DFT results

SrZnGa2Sn (Imm2), (100) surface, 4.5 Å film
functional: r2SCAN
mean nearest-neighbour distance: 2.773 angstrom
film thickness (nucleus to nucleus): 2.999 angstrom
minimum nearest-neighbour distance: 2.575 angstrom